Computed values

crystal  symmetry  case  method  result
BeAg₂GeTe₄  I4̄2m, no. 121  lattice fixed to that of BeAg₂SnTe₄  r2SCAN meta-GGA  min. optical phonon freq. at Γ (imag. as negative) 42.02 cm^-1
CaLaMg₄  Immm, no. 71  -  r2SCAN meta-GGA  min. optical phonon freq. at Γ (imag. as negative) 34.45 cm^-1
TiSi₃C₄  R3m, no. 160  -  GGA-PBEsol  min. optical phonon freq. at Γ (imag. as negative) 107.7 cm^-1; ε_∞ (isotropic average) 10.32; average lattice thermal conductivity at room temperature 125.1 W/(m K); phonon thermal conductivity κ_ph in the plane normal to c at room temperature 167.4 W/(m K); isotopically pure lattice thermal conductivity κ_pure at room temperature, averaged over x, y and z 142.1 W/(m K); directionally averaged long-wavelength refractive index 3.212
LaSe₂  C2/m, no. 12  -  PET-OMat-S (machine-learned potential)  min. optical phonon freq. at Γ (imag. as negative) 52.92 cm^-1
Au₂AgCu  Immm, no. 71  -  SevenNet-0 (machine-learned potential)  min. optical phonon freq. at Γ (imag. as negative) 59.78 cm^-1
CsTiO6Cl  P312  -2.4% biaxial strain in the (0001) plane  GGA-PBEsol  min. optical phonon freq. at Γ (imag. as negative) -65.57 cm^-1; ε_∞ (isotropic average) 3.945; directionally averaged long-wavelength refractive index 1.986; optical birefringence (extraordinary minus ordinary) -0.429
tetragonal scheelite BiVO₄  I4₁/a, no. 88  -  HSEsol  min. optical phonon freq. at Γ (imag. as negative) 51.22 cm^-1
Y₂CuAl  Fm3̄m, no. 225  -  HSE06 hybrid DFT  min. optical phonon freq. at Γ (imag. as negative) 70.17 cm^-1
ordered Ge₀.₅Si₂Sn₀.₅C₂  I4̄, no. 82  -  GGA-PBEsol  min. optical phonon freq. at Γ (imag. as negative) 170.8 cm^-1
ordered ZnS₀.₄Se₀.₂Te₀.₄  R3m, no. 160  uniaxial strain ∥ [11̄00]: +1.5%, transverse dimensions constant  GGA-PBEsol  min. optical phonon freq. at Γ (imag. as negative) 33.27 cm^-1
Pb2CdI6  P-31m  -2.25% biaxial strain in the (0001) plane  r²SCAN+D3(BJ)  min. optical phonon freq. at Γ (imag. as negative) 20.58 cm^-1
ordered MgSn₀.₅Ge₀.₅As₂  I4̄, no. 82  lattice fixed to that of Cd₂SnGeAs₄  GGA-PBEsol  min. optical phonon freq. at Γ (imag. as negative) 61.61 cm^-1
BaCu2Al  R-3m  +0.75% uniaxial strain along [0001]  PET-MAD-S 1.6 (machine-learned potential)  min. optical phonon freq. at Γ (imag. as negative) 51.59 cm^-1
SrCaAuAg  Amm2  -  PET-OMAD-S (machine-learned potential)  min. optical phonon freq. at Γ (imag. as negative) 72.46 cm^-1
Mg₂LaHgP₃  P6₃/mmc, no. 194  -  r2SCAN meta-GGA  min. optical phonon freq. at Γ (imag. as negative) 23.07 cm^-1
HfMnPdRh  F4̄3m, no. 216  -  GGA-PBEsol  min. optical phonon freq. at Γ (imag. as negative) 123.0 cm^-1